First-principles data

| formula | symmetry | system | method | result |
|---|---|---|---|---|
| Ag2SiF6 (silver hexafluorosilicate) | C2/m, monoclinic | - | r2SCAN meta-GGA | bulk modulus K 26 GPa |
| Cl2 F4 K2 Rh1 | I4/mmm, tetragonal | - | r2SCAN meta-GGA | net magnetic moment μ 0.1 Bohr magnetons per atom |
| Li1 S4 Tl1 Y2 | Cmcm, orthorhombic | - | r2SCAN meta-GGA | occupation n_6s per Tl atom 1.9; centre of gravity of the occupied Tl 6s states with respect to the top of the valence band -3.81 eV; occupation n_6p per Tl atom 0.8; occupation n_4d per Y atom 1.7; occupation n_3p per S atom 4.9; centre of gravity of the occupied S 3p states with respect to the top of the valence band -2.07 eV |
| Cr5 O12 | Pbcn, orthorhombic | - | r2SCAN+U | occupation n_3d per Cr atom 3.9; centre of gravity of the occupied Cr 3d states with respect to the top of the valence band -3.54 eV; occupation n_2p per O atom 4.7; centre of gravity of the occupied O 2p states with respect to the top of the valence band -3.05 eV |
| Sr6Bi3P | P21/c | - | r2SCAN+rVV10 | band gap pressure coefficient 47.7 meV/GPa; calculated band gap volume deformation potential -1.39 eV; calculated direct-gap volume deformation potential aV -1.39 eV; bulk modulus 29.2 GPa |
| O9 P3 W1 | Cc, monoclinic | - | r2SCAN+U | effective mass of holes at 3° to the c-axis 5.2 m₀; hole effective mass at 3° from the normal to the bc plane 10 m₀; hole mass along the b-axis 15 m₀ |
| Au1 Ba1 Sr2 | R-3m, rhombohedral | - | r2SCAN meta-GGA | net magnetic moment μ 0.0 Bohr magnetons per atom |
| I10 La6 Os1 | P-1, triclinic | 189Os Mössbauer parameters | r2SCAN+rVV10 | Os Mössbauer isomer shift with respect to the ¹⁸⁹Ir source -3.03 mm/s |
| Br4 In1 La1 | R-3m, rhombohedral | - | r2SCAN meta-GGA | r²SCAN energy gap without spin-orbit interaction 2.71 eV |
| BaEuGa4O8 | Imm2 | - | r2SCAN meta-GGA | unsigned quadrupole coupling constant (QCC) of Eu 269 MHz; highest-frequency Eu NQR line 76.5 MHz; EFG Vzz (Ga) 2.47 ×10²¹ V/m²; Ga-site field-gradient asymmetry parameter 0.72; unsigned quadrupole coupling constant (QCC) of Ga 10.2 MHz; highest-frequency Ga NQR line 5.52 MHz |
| Mo1 O6 Sr2 Ta1 | P21/c, monoclinic | - | r2SCAN+U | me* (DOS) 1.7 m₀; conduction band effective density of states Nc at 300 K 5.5e+19 per cm³; energy distance to the next-lowest conduction band with the same spin orientation 0.47 eV; mh* 2.4 m₀; density of states effective mass of holes 4.1 m₀; Nv at 300 K 2.1e+20 per cm³ |
| Cs2 In1 Na3 O4 | P21/c, monoclinic | - | r2SCAN with spin–orbit coupling | r2SCAN gap with SOC 2.82 eV |
| eta2-CuAl | C2/m | - | r2SCAN meta-GGA | ratio of absorption cross-section to particle volume for a small sphere suspended in water at wavelengths of 400 to 700 nm 11 μm²/μm³; ratio of absorption cross-section to particle volume for a small sphere suspended in water at wavelengths of 700 to 1350 nm 6.3 μm²/μm³ |
| In1 Pu2 Rh2 | P4/mbm, tetragonal | - | r2SCAN meta-GGA | Pu 6d PDOS at EF (states/eV/Pu atom) 0.36; Pu 5f PDOS at EF (states/eV/Pu atom) 2.19; Rh 4d PDOS at EF (states/eV/Rh atom) 0.30; In 5s PDOS at EF (states/eV/In atom) 0.033; In 5p PDOS at EF (states/eV/In atom) 0.31 |
| RbUPuO6 | C2/m | - | r2SCAN meta-GGA | me* 31.00 m₀ |
| B2 Cr2 Ti1 | I4/mmm, tetragonal | - | r2SCAN meta-GGA | occupation n_3d per Ti atom 2.8; barycentre of the filled part of the Ti 3d band referenced to the Fermi energy -2.68 eV; occupation n_3d per Cr atom 5.1; barycentre of the filled part of the Cr 3d band referenced to the Fermi energy -2.84 eV; occupation n_2p per B atom 2.7; barycentre of the filled part of the B 2p band referenced to the Fermi energy -4.10 eV |
| C13H20O3 | P-1, triclinic | - | r2SCAN+rVV10 | average QTAIM charge of C 0.19 e; average QTAIM charge of H 0.05 e; average QTAIM charge of O -1.20 e |
| Cu5 La1 Pd7 | Imm2, orthorhombic | - | r2SCAN meta-GGA | spectral width of the hyperbolic regime 0.00 eV; interband ε2 averaged over 800–2500 nm 37 |
| Cr2 V2 W3 | R-3m, rhombohedral | - | r2SCAN meta-GGA | net magnetic moment μ 0.0 Bohr magnetons per atom |
| Sc2HfRh3Ge3 | Amm2 | - | r2SCAN meta-GGA | unscreened plasma energy of the conduction electrons 3.89 eV; minimum unscreened ħω_p over polarizations 1.84 eV; lowest plasmon frequency 17.72 eV; percentage of solar radiation absorbed by an opaque slab 47 %; daylight transmission at 10 nm thickness 28 %; spectral width of the hyperbolic regime 0.50 eV |
| K3 Na1 Te6 Zr2 | C2/m, monoclinic | - | r2SCAN+rVV10 | stiffness matrix element C11 55.1 GPa; stiffness matrix element C12 15.8 GPa; stiffness matrix element C13 17.5 GPa; stiffness matrix element C22 54.7 GPa; stiffness matrix element C23 18.2 GPa; stiffness matrix element C33 49.4 GPa |
| Ba1 In1 Mg2 Zn1 | I4mm, tetragonal | - | r2SCAN meta-GGA | occupation n_5p per In atom 3.6; barycentre of the filled part of the In 5p band referenced to the Fermi energy -1.41 eV |
| Sr2Mg4Ag3Zn | P-4m2 | - | r2SCAN meta-GGA | unsigned quadrupole coupling constant (QCC) of Zn 1.82 MHz; highest-frequency Zn NQR line 0.547 MHz |
| F8 Pt1 Rb2 | C2/m, monoclinic | - | r2SCAN meta-GGA | net magnetic moment μ 0.0 Bohr magnetons per atom |
| MgFeBr4 | C2/m | - | HSE06 hybrid DFT | calculated band gap Eg 3.2 eV |
| Sr2Pd4GeSb3 | P-4m2 | - | r2SCAN meta-GGA | ε2^inter(0.5 eV) 63; ε2^inter(0.75 eV) 39; ε2^inter(1 eV) 26; ε2^inter(1.25 eV) 21; ε2^inter(1.5 eV) 14; ε2^inter(2 eV) 7.8 |
| Ni2Cu | P-3m1 | - | r2SCAN meta-GGA | unsigned quadrupole coupling constant (QCC) of Cu 2.25 MHz; highest-frequency Cu NQR line 1.12 MHz |
| Ni8 Sc3 Sn1 | R3m, rhombohedral | - | r2SCAN meta-GGA | shear modulus 63.8 GPa; modulus of elasticity in tension 169 GPa; Poisson's ratio ν 0.32; density 7.48 g/cc; bulk modulus 159 GPa; universal anisotropy factor AU 0.34 |
| Nb6 Te8 Zn1 | P-3, trigonal | - | r2SCAN meta-GGA | CIE 1976 lightness 72; CIE a* 4; b* 2; chroma C* 4 |
| Sc2 Se1 | Cmcm, orthorhombic | - | r2SCAN meta-GGA | ratio of absorption cross-section to particle volume for a small sphere suspended in water at wavelengths of 400 to 700 nm 20 μm²/μm³; ratio of absorption cross-section to particle volume for a small sphere suspended in water at wavelengths of 700 to 1350 nm 6.7 μm²/μm³ |
| Ir3 Mg2 Ni1 Si4 | P-4m2, tetragonal | - | r2SCAN meta-GGA | calculated Eg (with SOC) 0.00 eV |
| C26H24Br2CuN4O8 | P-1, triclinic | - | r2SCAN+rVV10 | formation energy -0.3 eV per atom |